1. gas-phase dissociative electron attachment e⁻ + Te(SMe)2 → Te(SMe) + SMe⁻: B2GP-PLYP-D3(BJ)//ωB97X-D3(BJ) (remark: not checked against measurements) thermodynamic threshold (T = 0 K) 0.38 eV
2. gas-phase reaction Al(tBu)3 → Al(tBu)2 + tBu: ωB97M(2)//PBE0-D3(BJ) (remark: not checked against measurements) ΔH_diss(298 K) of the bond 284.1 kJ/mol
3. Cl substituting for Co at the Σ5 (310)[001] symmetric tilt grain boundary in fluorite CoSi2, one solute atom per 0.89 nm²: RPBE (remark: not checked against measurements; the host has moments that may be an artifact; the fracture surfaces are metastable) Rice-Wang embrittlement energy per solute atom, signed negative for embrittlers and positive for cohesion enhancers, solute at its lowest-energy site on either fracture surface -4.77 eV
4. gas-phase reaction Al(NMe2)3 + H2O → Al(NMe2)2(OH) + HNMe2: ωB97M(2)//PBE0-D3(BJ) (remark: not checked against measurements) enthalpy change of the reaction at 298 K -48.2 kJ/mol
5. a free-standing (010) film of 6 cation layers cut from polar orthorhombic (Pca21) ZrO2, polar axis c, at +3% biaxial strain, bare: r2SCAN on r2SCAN+rVV10 geometries (remark: not checked against measurements) parent-crystal energy at the film's strain, referenced to the bulk monoclinic P21/c phase at zero strain 103.4 meV per cation
6. InGaZnO4 (amorphous), O atom (bonded to 1 In, 1 Ga and 1 Zn; 3.47 Å from the defect) at an O vacancy holding one H (charge -1; as H on metal; the missing O was bonded to 3 In and 1 Ga; nearest metals Ga at 2.0 Å, Ga at 2.2 Å, In at 2.3 Å, In at 2.3 Å and In at 2.9 Å): r2SCAN meta-GGA (remark: not checked against measurements; a learned potential made the glass; metals trap two of the electrons, and in HSE06 such forms are almost never as stable as charge +1; includes a lasting rearrangement of the glass; without the cell's charged background, about 0.2 eV higher per unit of positive charge; with the core hole its sign may differ) initial-state contribution to the O 1s binding energy shift from the average over O atoms in the defect-free film -0.69 eV, initial-state contribution to the O 1s binding energy shift, referenced to the same atom with no defect present 0.33 eV
7. reaction ZrCl3(OCH2CF3)(g) + e⁻ → ZrCl3⁺(g) + OCH2CF3⁻(g) + e⁻: B2GP-PLYP-D3(BJ)//ωB97X-D3(BJ) (remark: not checked against measurements) thermodynamic threshold (T = 0 K) 10.46 eV
8. gas-phase reaction Rh(tfac)3 + H2 → RhH(tfac)2 + Htfac, tfac: trifluoroacetylacetonato: PBE0-D3(BJ) magnitude of the imaginary frequency at the transition state 335 cm⁻¹, R(H-H) at the transition state, bond breaking 0.759 angstrom, d(Rh-O) of the breaking bond in the transition state 2.762 angstrom, forming O-H bond length in the transition state 1.937 angstrom, forming Rh-H bond length in the transition state 2.247 angstrom